When TiO2 (space group Fd-3m) is calculated with SevenNet-0 (machine-learned potential), the relative total energy (P3121 phase taken as zero) is 7.50 meV atom⁻¹.